A neutral Mg antisite on the Zn site (site 4 of 5) in monoclinic MgZn5SSe5 [Pm] (24-site supercell, all Δμ = 0 relative to the elemental phases) was studied in r²SCAN+D3(BJ)+SOC (remark: doubtful: it includes the strain energy of another functional's geometry), where its energy of formation equals -1.27 eV.
Within MACE-MPA-0 (machine-learned potential), a neutral Cu antisite on the Zn site (site 3 of 3) in monoclinic Cu6Zn6In [C2/m] (26-site supercell, all Δμ = 0 relative to the elemental phases) is found to have an energy of formation of 0.22 eV.
Within PET-OMat-S (machine-learned potential), a neutral As vacancy in CdSiAs2 [P-4m2] (32-atom cell, from the pure elements) is found to have an energy of formation of 0.86 eV.
Within DFT (r2SCAN), a neutral Ga antisite on the Sc site (next to 3 C) in trigonal Sc4Ga2CN [P-3m1] (32-site supercell, all Δμ = 0 relative to the elemental phases) is found to have an energy of formation of 1.91 eV.
Within rVV10, a neutral Cl vacancy in TiClI2 [Cmcm] (32-atom cell, from the pure elements) (remark: doubtful) is found to have an energy of formation of 3.27 eV.
Within DFT-PBEsol, a neutral Ga antisite on the Ag site in monoclinic AgZnGaSe3 [Cm] (36-site supercell, all Δμ = 0 relative to the elemental phases) is found to have an energy of formation of 0.69 eV.
A neutral Rh monovacancy (site 1 of 2) in tetragonal HfRh6Ga [P4/mmm] (32-site supercell, all Δμ = 0 relative to the elemental phases) was studied in hybrid DFT (HSE06) (remark: doubtful: it includes the strain energy of another functional's geometry), where its energy of formation equals 2.40 eV.
A neutral Ga-on-Al antisite (site 2 of 6) in ScGaAl6N8 [Pm] (32-atom cell, from the pure elements) was studied in r²SCAN+rVV10, where its energy of formation equals 1.90 eV.
A neutral In monovacancy in cubic GdCu4In [F-43m] (24-site supercell, all Δμ = 0 relative to the elemental phases) was studied in BEEF-vdW, where its energy of formation equals 1.86 eV.
Within DFT-PBEsol, a neutral Lu vacancy in LuPtSn [P31m] (27-atom cell, from the pure elements) is found to have an energy of formation of 3.45 eV.
A neutral Nb monovacancy (site 3 of 3) in orthorhombic Nb5Ir7 [Pmm2] (24-atom supercell, Ir-rich conditions) was studied in PET-MAD-S 1.6 (machine-learned potential), where its energy of formation equals 2.05 eV.
Within DFT-PBEsol, a neutral Pt monovacancy in hexagonal YPtPdIn [P6_3mc] (32-site supercell, all Δμ = 0 relative to the elemental phases) is found to have an energy of formation of 2.00 eV.
A neutral Si monovacancy (next to 4 Si) in trigonal Ge5Si5C2 [P3m1] (36-site supercell, all Δμ = 0 relative to the elemental phases) was studied in WC (remark: doubtful: it includes the strain energy of another functional's geometry), where its energy of formation equals 1.50 eV.
A neutral Hg monovacancy in cubic Hg3S2F2 [I2_13] (28-site supercell, all Δμ = 0 relative to the elemental phases) was studied in r²SCAN+rVV10 (remark: doubtful: the cell, or its vacuum, may be too small for this result), where its energy of formation equals 1.96 eV.
Within r²SCAN+SOC, a neutral Rh monovacancy in tetragonal ScRhAu2 [P4/mmm] (32-site supercell, all Δμ = 0 relative to the elemental phases) (remark: doubtful: it includes the strain energy of another functional's geometry) is found to have an energy of formation of 1.83 eV.
A neutral Te monovacancy (4-fold site) in monoclinic RuFeTe4 [P2/m] (24-site supercell, all Δμ = 0 relative to the elemental phases) was studied in SevenNet-0 (machine-learned potential), where its energy of formation equals 2.32 eV.
Within DFT (r2SCAN), a neutral Te interstitial in TiSn3S6Te2 [P3m1] (36-atom cell, from the pure elements) (remark: doubtful: it includes the strain energy of another functional's geometry) is found to have an energy of formation of 2.16 eV.
A neutral B interstitial defect in hexagonal VS [P-6m2] (36-atom supercell, S-rich conditions) was studied in DFT (r2SCAN), where its energy of formation equals 4.09 eV.
Within rev-vdW-DF2, a neutral Sn interstitial in Sr5Pd2Sn [Fmmm] (32-atom cell, from the pure elements) (remark: doubtful: it includes the strain energy of another functional's geometry) is found to have an energy of formation of 0.02 eV.
A neutral P antisite on the As site in monoclinic Y4AsP2 [P2_1/m] (28-site supercell, all Δμ = 0 relative to the elemental phases) was studied in DFT (r2SCAN), where its energy of formation equals 0.09 eV.
A neutral Hf vacancy in HfZrTi3N5 [R3m] (40-atom cell, from the pure elements) was studied in r²SCAN+D3(BJ)-ATM+SOC (remark: doubtful: it includes the strain energy of another functional's geometry), where its energy of formation equals 2.47 eV.
A neutral I monovacancy in monoclinic ZrCl2I2 [P2/c] (30-site supercell, all Δμ = 0 relative to the elemental phases) was studied in DFT (LDA) (remark: doubtful: it includes the strain energy of another functional's geometry), where its energy of formation equals 2.58 eV.
Within rVV10, a neutral Hg antisite on the Te site in monoclinic HgTeSe2 [C2/m] (36-site supercell, all Δμ = 0 relative to the elemental phases) is found to have an energy of formation of -0.02 eV.
A neutral Nd monovacancy in tetragonal NdNi2B2C [I4/mmm] (30-site supercell, all Δμ = 0 relative to the elemental phases) was studied in BEEF-vdW (remark: doubtful: it includes the strain energy of another functional's geometry), where its energy of formation equals 4.14 eV.
A neutral Cu monovacancy in tetragonal CaCuBN [P4/nmm] (32-site supercell, all Δμ = 0 relative to the elemental phases) was studied in PET-OMAD-S (machine-learned potential), where its energy of formation equals 1.00 eV.
A neutral B interstitial in Au7Cu2 [P-62m] (27-atom cell, Au-rich) was studied in PET-OMat-S (machine-learned potential), where its energy of formation equals 1.28 eV.
Within PET-OMat-S (machine-learned potential), a neutral Ni antisite on the Fe site (site 3 of 3) in orthorhombic Fe3PtNi4 [Pmmm] (32-site supercell, all Δμ = 0 relative to the elemental phases) is found to have an energy of formation of -0.04 eV.
A neutral Te monovacancy (site 1 of 3) in trigonal Ga4Al4Te3Se5 [P3m1] (48-site supercell, all Δμ = 0 relative to the elemental phases) was studied in r²SCAN+D3(BJ)-ATM, where its energy of formation equals 2.25 eV.
A neutral H interstitial defect in monoclinic BaSbAs2 [C2/m] (32-site supercell, all Δμ = 0 relative to the elemental phases) was studied in hybrid DFT (HSE06) (remark: doubtful: it includes the strain energy of another functional's geometry), where its energy of formation equals 1.05 eV.
A neutral N monovacancy (site 2 of 3) in monoclinic In6N5As [Cm] (36-site supercell, all Δμ = 0 relative to the elemental phases) was studied in r²SCAN+D3(BJ)-ATM+SOC (remark: doubtful: it includes the strain energy of another functional's geometry), where its energy of formation equals 1.34 eV.
A neutral Ag antisite on the Pd site (site 2 of 4) in tetragonal PtPd9Ag2 [P4/mmm] (24-site supercell, all Δμ = 0 relative to the elemental phases) was studied in DFT (r2SCAN), where its energy of formation equals -0.11 eV.
Within hybrid DFT (HSE06), a neutral Ta monovacancy in orthorhombic TaNbNi [Fmmm] (36-site supercell, all Δμ = 0 relative to the elemental phases) (remark: doubtful: it includes the strain energy of another functional's geometry) is found to have an energy of formation of 3.57 eV.